Calculated properties

V2WMo (F-43m) was studied in DFT-r2SCAN, where its shear modulus μ equals 64 GPa and its Young modulus equals 176 GPa.

CaMgZn (Amm2) was studied in DFT-r2SCAN, where its volume per atom equals 23.6 Å³ per atom.

Pb₃UO₆ (Pnma) was studied in DFT-r2SCAN, where its density equals 9.00 g/cm^3, its energy relative to competing phases equals -17 meV per atom and its cohesive energy (E_coh) equals 5.21 eV/atom.

Within DFT-r2SCAN, TaMo2O6 (P42/mnm) is found to have a bulk modulus B0 of 233 GPa.

AgInGeSe₄ (I4̄) was studied in DFT-HSE06, where its calculated VBM–CBM gap equals 1.87 eV. Experiment gives AgInGeSe4 (tetragonal) a band gap of 1.58 eV.

TiBe₃Cd₄Sn₈P₁₆ (I4̄) was studied in DFT-r2SCAN, where its shear modulus μ equals 36 GPa and its Young modulus equals 92 GPa.

Within the study of a defect (r2SCAN, against HSE06's band edges), a Be interstitial defect (Beᵢ) in CaSi₂O₅ (P1̄) is found to have a defect formation energy (DFE) with EF at the center of the band gap, under defect-favoring growth conditions of 1.72 eV and a formation energy of the interstitial with the Fermi level at midgap, referenced to the pure element of 0.17 eV.

ScSF (Cmcm) was studied in DFT-HSE06, where its calculated VBM–CBM gap equals 3.10 eV.

Ca₂ZrTiGe₂O₁₀ (P1̄) was studied in DFT-r2SCAN, where its ε∞ (r2SCAN) equals 3.95.

Mg₈HgCd₃Zn₄S₁₆ (I4̄m2) was studied in r2SCANh, where its calculated VBM–CBM gap equals 3.25 eV.

Li₂Ta₄O₁₁ (R3̄c) was studied in DFT-HSE06, where its calculated minimum direct energy gap equals 5.18 eV.

Within DFT-r2SCAN, a LiSrBS₃(001) slab (Pnma) is found to have a surface formation energy of 0.34 J m⁻².

A Si-on-Se substitution (Si_Se) in Ge₄TeSe₃ (Pmn2₁) was studied in the study of a defect (r2SCAN+rVV10, against HSE06's band edges), where its defect formation energy (DFE) with EF at the center of the band gap, under defect-favoring growth conditions equals 1.57 eV and its ΔHf of the defect at EF = E_VBM + Eg/2 on its energetically preferred site, in its most favorable growth limit equals 1.57 eV.

Within r2SCAN+rVV10, a Sr₃Al₂As₄(010) slab (C2/c) is found to have a surface formation energy of 0.76 J m⁻².

a Cd₃Bi₄As₂(021̄) slab (P1̄) was studied in r2SCAN+rVV10, where its work function φ equals 4.25 eV.

Within r2SCANh, Sr8Pt8Te9O47 (P1) (no spin) is found to have an enthalpy of formation of -1.51 eV/atom.

Ge₄Te₃S (P2/c) was studied in r2SCAN+rVV10, where its density equals 5.70 g/cm^3, its energy relative to competing phases equals 79 meV per atom and its cohesive energy (E_coh) equals 3.40 eV/atom.

Within DFT-r2SCAN, a double perovskite LiLa₂RuO₆(011) slab is found to have an ionization energy of 4.43 eV.

Within DFT-r2SCAN, a CaPt₂AlSi(100) slab (P4/nmm) is found to have a work function φ of 3.93 eV.

Within DFT-r2SCAN, Pt₂Ga (Pmma) is found to have a magnetic moment per atom of 0.00 μ_B/atom.

A Mg interstitial defect (Mgᵢ) in HoY₃Fe₄Ge₈O₂₈ (P1) was studied in r2SCAN+U (remark: 4f moments left out), where its net cell magnetic moment change ΔM for one added Mg atom equals 2 μB.

Ca₃Ir₂In₂ (Pbcm) was studied in DFT-r2SCAN, where its shear modulus μ equals 21 GPa and its Young modulus equals 57 GPa.

a La₇RhTi₈Sb₈O₄₈(0001) slab (P312) was studied in DFT-r2SCAN, where its surface formation energy equals 1.17 J m⁻².

Within r2SCAN+rVV10, InGe₂SbTe₅ (P3m1) (no spin) is found to have a calculated VBM–CBM gap of 0.00 eV.

Within r2SCAN+rVV10, Nb₅Pd₂ (Fmmm) is found to have a bulk modulus B0 of 195 GPa.

Zr₂Al (I4/mcm) was studied in DFT-r2SCAN, where its density equals 5.51 g/cm^3, its cohesive energy (E_coh) equals 5.35 eV/atom and its density of states at the Fermi level equals 0.939 per eV per atom. In the lab, Zr2Al (phase not stated) shows a density of 5.654 g/cm³ (X-ray density).

Within rev-vdW-DF2, 2H-SnS₂ (P3̄m1) is found to have a volume per atom of 23.1 Å³ per atom.

monoclinic RbTaO₃ (C2/m) was studied in DD-r2SCANH with spin-orbit coupling, where its calculated VBM–CBM gap equals 6.57 eV.

Within DFT-r2SCAN, Ti₃O₄ (I4/mmm) is found to have an enthalpy of formation of -3.04 eV/atom.

Within DFT-r2SCAN, the (10-11) surface of SrAl2Sb2O7 (R32) is found to have a surface formation energy of 0.93 J m⁻².

Y₃SbO₆ (R3̄) was studied in HSEsol, where its calculated minimum direct energy gap equals 3.03 eV, its calculated band-gap energy (incl. SOC) equals 2.93 eV, its density equals 5.45 g/cm^3 and its energy relative to competing phases equals 201 meV per atom.

Within DFT-r2SCAN, WNi₆Zn (P4/mmm) is found to have a magnetic moment per atom of 0.00 μ_B/atom.